## Sr3ScSb3(010) slab (No. 14), Sb-terminated, with Sr, a half layer of Sr, a half layer of Sr and ScSb2 beneath
r²SCAN+rVV10 results
surface formation energy: 0.9 J m⁻²

## La2MgPd2(110) slab (No. 127), terminated by a half layer of Mg, with La beneath
r2SCAN meta-GGA results
surface formation energy: 1.1 J m⁻²

## CaSn2N2(0001) slab (No. 166), Sn-terminated, with N beneath
r²SCAN+rVV10 results
surface formation energy: 0.2 J m⁻²

## TiSb2(110) slab (No. 140), terminated by a half layer of Sb, with Sb beneath
r2SCAN meta-GGA results
surface formation energy: 1.0 J m⁻²